First-principles data

BH3* + F* → BH2* + HF* on Ru(0001) predosed to 11.8 F per nm², lateral cell area: 1.02 nm² by optB88-vdW//rev-vdW-DF2 (remark: the same calculation in rev-vdW-DF2 missed its lab check on clean surfaces' barriers; an adsorbed state may be short-lived; only an estimate, as no saddle converged) -> Ea,rev (from separately adsorbed products) 2.42 eV
decomposition of SiH3N(CH3)2* to N(CH3)2* + SiH3* on Si-covered Ru/Si-terminated RuSi(110) (CsCl structure type) at 14.4 Si/nm², lateral cell area: 0.97 nm² by RPBE//rev-vdW-DF2 (remark: the surface itself rearranges) -> Ea,rev (from separately adsorbed products) 1.44 eV
loss of one H atom from adsorbed CH3CH2OH to the Ir(111) surface, leaving CH3CHOH* and H*, at a CH2CHCH2 precoverage of 2.9 per nm², lateral cell area: 1.03 nm² by RPBE//rev-vdW-DF2 -> Ea,rev (from separately adsorbed products) 0.85 eV
reaction cyclo[CH(O)CHCHCHCH]* → (Cp)* + O* on Rh(111) precovered with 9.9 O per nm², lateral cell area: 1.01 nm² by rev-vdW-DF2 (remark: this method missed its lab check on clean surfaces' barriers; the layer rearranges into a higher form than its reference, and a lower one may exist; the search may have missed a lower arrangement of the layer) -> Ea,rev (from separately adsorbed products) 1.67 eV